First-principles data

C (Fd-3m), Ca on C's site by r²SCAN → nearest-neighbour Ca–C distance, charge state +2 1.86 Å, distance of the Ca atom from the lattice site, charge +2 0.37 Å, nearest-neighbour Ca–C distance, charge state +1 1.82 Å, distance of the Ca atom from the lattice site, charge +1 0.51 Å, nearest-neighbour Ca–C distance, charge state -1 1.88 Å, distance of the Ca atom from the lattice site, charge -1 0.35 Å